{"formula": "cubic Cu1 Fr2 I6 Mo1", "sg": "#225", "case": "at a pressure of 0.5 GPa", "xc": "PBEsol", "remark": "not the ground state", "average volume per atom [Å3/atom]": 35}
{"formula": "tetragonal Ag2 Au1 Mn1 S4", "sg": "#121", "case": "(001) in-plane biaxial strain of +0.5%", "xc": "HSE06", "electronic DOS in a window of about ±0.2 eV centered on the Fermi energy [states/eV per atom]": 0.330, "DOS spin polarization near E_F [%]": 77.35, "maximum local spin moment [μ_B]": 3.831}
{"formula": "orthorhombic C3 Ge1 Mo3 Sn1", "sg": "#38", "xc": "PBEsol", "E_f [eV atom⁻¹]": 0.6}
{"formula": "monoclinic Au1 Pt4", "sg": "#12", "xc": "HSE06", "calculated energy gap [eV]": 0.0}